[r2SCAN+rVV10] monoclinic C₆H₁₆Cl₂CuN₈O₂S₂ (space group P2₁/c, #14): average volume of chlorine atoms by Bader partitioning = 33.5 Å3